First-principles data

Q: What does PBE0, of the electrons alone, at long wavelengths give for LiY(SeO4)2 (I-4)?
A: The real part of the refractive index is 1.773 and the birefringence Δn is 0.029.

Q: What does r2SCAN, of the electrons alone, at long wavelengths give for orthorhombic Ca7MgO48Pt24 (#65)?
A: The real part of the refractive index is 3.300 and the birefringence Δn is 0.753.